| Formula | Symmetry | Case | expt. | Method | Remark | Result |
|---|---|---|---|---|---|---|
| tetragonal ordered InP0.5As0.5 | P-4m2 | - | - | DFT-PBEsol | - | elastic stiffness constant C44 38.21 GPa; ν (Hill average) 0.296; theoretical Vickers hardness (Hv, empirical model) 4.339 GPa; longitudinal wave speed cL in a polycrystal 4.362 km/s; polycrystalline transverse sound velocity 2.348 km/s; Debye characteristic temperature from elastic data 261.0 K |
| cubic Au1 Ga2 | Fm-3m | - | - | DFT (r2SCAN) | - | elastic stiffness constant C44 26.24 GPa; unscreened plasma energy averaged over polarisation directions 7.707 eV; (ρλ)_avg over directions 10.58 10⁻¹⁶ Ω m²; ν (Hill average) 0.399; longitudinal wave speed cL in a polycrystal 3.345 km/s; polycrystalline transverse sound velocity 1.369 km/s |
| trigonal C2 Si1 Zr1 | P3m1 | - | - | PET-OMAD-S (machine-learned potential) | - | elastic stiffness constant C44 30.99 GPa; ν (Hill average) 0.348; longitudinal wave speed cL in a polycrystal 7.126 km/s; polycrystalline transverse sound velocity 3.444 km/s; Debye characteristic temperature from elastic data 487.4 K |
| rhombohedral Li1 Se2 Y1 | R-3m | - | - | PET-OMAD-S (machine-learned potential) | - | elastic stiffness constant C44 21.32 GPa; ν (Hill average) 0.237; longitudinal wave speed cL in a polycrystal 4.083 km/s; polycrystalline transverse sound velocity 2.397 km/s; Debye characteristic temperature from elastic data 281.4 K |
| TiMoC | P3m1 | - | - | PET-OMat-S (machine-learned potential) | doubtful: the cell is unstable against strain in DFT | elastic stiffness constant C44 63.94 GPa; ν (Hill average) 0.326; longitudinal wave speed cL in a polycrystal 6.918 km/s; polycrystalline transverse sound velocity 3.516 km/s; Debye characteristic temperature from elastic data 503.0 K |
| rock-salt ScSb | Fm-3m | - | - | DFT-PBE | - | elastic stiffness constant C44 23.85 GPa; unscreened plasma energy averaged over polarisation directions 2.841 eV; (ρλ)_avg over directions 41.23 10⁻¹⁶ Ω m²; ν (Hill average) 0.270; longitudinal wave speed cL in a polycrystal 4.585 km/s; polycrystalline transverse sound velocity 2.572 km/s |
| half-Heusler TiIrSb | F-43m | - | - | DFT-PBEsol | - | elastic stiffness constant C44 73.19 GPa; ν (Hill average) 0.327; longitudinal wave speed cL in a polycrystal 5.000 km/s; polycrystalline transverse sound velocity 2.537 km/s; Debye characteristic temperature from elastic data 317.4 K |
| LaVBN | P4/nmm | - | - | PET-OMat-S (machine-learned potential) | - | elastic stiffness constant C44 74.15 GPa; ν (Hill average) 0.272; longitudinal wave speed cL in a polycrystal 6.056 km/s; polycrystalline transverse sound velocity 3.389 km/s; Debye characteristic temperature from elastic data 464.1 K |
| CsCl-type LaIn | Pm-3m | - | - | DFT-PBEsol | - | elastic stiffness constant C44 41.00 GPa; ν (Hill average) 0.321 |
| AlB2-type ScB2 | P6/mmm | at 10 GPa | ScB2 (P6/mmm) at ambient pressure: Debye temperature 790 K (calorimetric) | PET-OMAD-S (machine-learned potential) | - | elastic stiffness constant C44 200.1 GPa; ν (Hill average) 0.131; longitudinal wave speed cL in a polycrystal 11.06 km/s; polycrystalline transverse sound velocity 7.203 km/s; Debye characteristic temperature from elastic data 1117 K |
| tetragonal C1 N2 Nb1 Ti2 | I4mm | - | - | PET-OMAD-S (machine-learned potential) | - | elastic stiffness constant C44 132.0 GPa; ν (Hill average) 0.245; longitudinal wave speed cL in a polycrystal 8.754 km/s; polycrystalline transverse sound velocity 5.086 km/s; Debye characteristic temperature from elastic data 781.2 K |
| fluorite-type PtGa2 | Fm-3m | - | - | DFT-PBE | - | elastic stiffness constant C44 27.62 GPa; ν (Hill average) 0.406; longitudinal wave speed cL in a polycrystal 3.681 km/s; polycrystalline transverse sound velocity 1.465 km/s; Debye characteristic temperature from elastic data 188.2 K |
| tetragonal B1 In1 N2 | P-4m2 | - | - | PET-OMAD-S (machine-learned potential) | - | elastic stiffness constant C44 127.2 GPa; ν (Hill average) 0.268; longitudinal wave speed cL in a polycrystal 7.588 km/s; polycrystalline transverse sound velocity 4.272 km/s; Debye characteristic temperature from elastic data 658.3 K |
| cubic Ag1 Cd1 | Pm-3m | - | - | DFT (LDA) | - | elastic stiffness constant C44 62.81 GPa; ν (Hill average) 0.410 |
| tetragonal B1 P1 Se4 | I-4 | - | - | PET-OMAD-S (machine-learned potential) | - | elastic stiffness constant C44 27.16 GPa; ν (Hill average) 0.248; longitudinal wave speed cL in a polycrystal 3.385 km/s; polycrystalline transverse sound velocity 1.960 km/s; Debye characteristic temperature from elastic data 230.5 K |
| rock-salt NbC | Fm-3m | - | C44 150 GPa (rock salt, single crystal), Poisson's ratio 0.229, Debye temperature 761 K (calorimetric, per gram-atom basis, average or preferred value, low-temperature heat capacity) | DFT-PBE | - | elastic stiffness constant C44 168.1 GPa; ν (Hill average) 0.225; longitudinal wave speed cL in a polycrystal 8.610 km/s; polycrystalline transverse sound velocity 5.131 km/s; Debye characteristic temperature from elastic data 754.6 K |
| cubic Ga3 Li1 | Pm-3m | - | - | DFT-PBEsol | - | elastic stiffness constant C44 20.18 GPa; ν (Hill average) 0.314; longitudinal wave speed cL in a polycrystal 3.896 km/s; polycrystalline transverse sound velocity 2.031 km/s; Debye characteristic temperature from elastic data 268.9 K |
| rock-salt calcium selenide | - | - | - | DFT-PBEsol | - | elastic stiffness constant C44 27.06 GPa; ν (Hill average) 0.228; longitudinal wave speed cL in a polycrystal 5.019 km/s; polycrystalline transverse sound velocity 2.980 km/s; Debye characteristic temperature from elastic data 334.4 K |
| trigonal magnesium germanium nitride | P3m1 | biaxially strained by +0.75% in the (0001) plane | - | DFT-PBEsol | - | elastic stiffness constant C44 55.85 GPa; strain energy per atom 1.257 meV per atom; mean in-plane stress σ∥ (positive = tensile) 2.266 GPa; ν (Hill average) 0.272; longitudinal wave speed cL in a polycrystal 7.239 km/s; polycrystalline transverse sound velocity 4.048 km/s |
| TaNb | Pm-3m | - | - | DFT (r2SCAN) | - | elastic stiffness constant C44 42.58 GPa; unscreened plasma energy averaged over polarisation directions 9.017 eV; (ρλ)_avg over directions 4.137 10⁻¹⁶ Ω m²; ν (Hill average) 0.384; longitudinal wave speed cL in a polycrystal 4.482 km/s; polycrystalline transverse sound velocity 1.948 km/s |
| MgPdBi | F-43m | - | - | DFT-PBEsol | - | elastic stiffness constant C44 28.58 GPa; ν (Hill average) 0.344; longitudinal wave speed cL in a polycrystal 3.718 km/s; polycrystalline transverse sound velocity 1.812 km/s; Debye characteristic temperature from elastic data 215.8 K |
| trigonal ordered Mg0.5Cd0.5S | P3m1 | - | - | PET-OMAD-S (machine-learned potential) | - | elastic stiffness constant C44 15.03 GPa; ν (Hill average) 0.371; longitudinal wave speed cL in a polycrystal 4.738 km/s; polycrystalline transverse sound velocity 2.145 km/s; Debye characteristic temperature from elastic data 250.9 K |
| B2NAs | P-4m2 | +2% biaxial strain in the (001) plane | - | DFT-PBEsol | - | elastic stiffness constant C44 174.7 GPa; strain energy per atom 9.838 meV per atom; mean in-plane stress σ∥ (positive = tensile) 8.179 GPa; ν (Hill average) 0.160; longitudinal wave speed cL in a polycrystal 9.181 km/s; polycrystalline transverse sound velocity 5.840 km/s |
| rhombohedral C1 Ti1 W1 | R3m | - | - | MACE-MPA-0 (machine-learned potential) | doubtful: the cell is unstable against strain in DFT | elastic stiffness constant C44 5.89 GPa; ν (Hill average) 0.417 |